Simulation summary

Q: What does DFT (r2SCAN) give for RhRuSrAs2 [I-4m2]?
A: The density of states within about 0.2 eV of the Fermi level is 0.344 states/eV per atom, the Drude plasma energy (mean over directions) is 3.400 eV, the Drude plasma energy (in the basal plane) is 3.804 eV, the Drude plasma energy (along c) is 2.397 eV, the resistivity times mean free path, ρλ (mean over directions) is 22.65 10⁻¹⁶ Ω m² and the resistivity times mean free path, ρλ (in the basal plane) is 19.15 10⁻¹⁶ Ω m².

Q: What does DFT-PBEsol give for AgCs3Te [P6_3/m] (remark: doubtful)?
A: The density of states within about 0.2 eV of the Fermi level is 0.345 states/eV per atom.

Q: What does optB88-vdW give for NbWSi [Pmmn]?
A: The density of states within about 0.2 eV of the Fermi level is 0.553 states/eV per atom.

Q: What does DFT (LDA) give for Rh2Al3 [P-3m1]?
A: The density of states within about 0.2 eV of the Fermi level is 0.569 states/eV per atom.

Task: estimate the LDA+SOC result for Zr3S5Te [P3m1] (+3% [11-20] uniaxial strain).
Answer: density of states within about 0.2 eV of the Fermi level 0.203 states/eV per atom

Task: estimate the SG4 result for C15 NbCo2 [Fd-3m].
Answer: density of states within about 0.2 eV of the Fermi level 1.566 states/eV per atom

Q: What does DFT (r2SCAN) give for Pt3PdHf2 [P4mm] (in the Hf2PdAu3 lattice)?
A: The density of states within about 0.2 eV of the Fermi level is 0.509 states/eV per atom, the Drude plasma energy (mean over directions) is 4.124 eV, the Drude plasma energy (in the basal plane) is 4.312 eV, the Drude plasma energy (along c) is 3.718 eV, the resistivity times mean free path, ρλ (mean over directions) is 14.90 10⁻¹⁶ Ω m² and the resistivity times mean free path, ρλ (in the basal plane) is 14.42 10⁻¹⁶ Ω m².

Task: estimate the DFT-PBEsol result for AlGa2AgLa [I-4m2].
Answer: density of states within about 0.2 eV of the Fermi level 0.240 states/eV per atom, shear modulus (Hill average) 52.51 GPa, Young's modulus (Hill average) 131.1 GPa, elastic constant C11 143.8 GPa, elastic constant C12 48.88 GPa and elastic constant C13 61.25 GPa

Q: What does DFT (LDA) give for Cd3Ca [Pm-3m] (in the CaIn3 lattice)?
A: The density of states within about 0.2 eV of the Fermi level is 0.578 states/eV per atom and the mean Fermi velocity is 7.869 10⁵ m/s.

Task: estimate the DFT-PBEsol result for YRuGa [P-62m].
Answer: density of states within about 0.2 eV of the Fermi level 0.763 states/eV per atom, shear modulus (Hill average) 45.23 GPa, Young's modulus (Hill average) 121.2 GPa, elastic constant C11 181.3 GPa, elastic constant C12 105.1 GPa and elastic constant C13 104.6 GPa

Task: estimate the hybrid DFT (HSE06) result for Ru2YCaSi2 [P4mm].
Answer: density of states within about 0.2 eV of the Fermi level 0.416 states/eV per atom

Task: estimate the DFT (r2SCAN) result for Mn3Ti2Y [P4/mmm] (in the YTi2Ru3 lattice) (remark: doubtful).
Answer: density of states within about 0.2 eV of the Fermi level 1.058 states/eV per atom, spin polarisation near the Fermi level -38.74 % and largest spin moment on one atom 3.361 μB